First-principles data

1. Y at the Σ7 [-111] symmetric tilt boundary with a (321) boundary plane in bcc Mo, substituting for Mo 0.8 Å from the boundary plane, one solute atom per 0.93 nm²: r²SCAN (remark: this method missed its lab check) E_seg relative to a substitutional site in bulk Mo (negative if bound) -0.75 eV